Calculated properties

Compound & Space group & Method & Remark & Enthalpy of formation [eV per atom] \\
\hline
Cs1 K1 O4 Sb2 & C2 & WC & doubtful: it includes the strain energy of another functional's geometry & -1.53 \\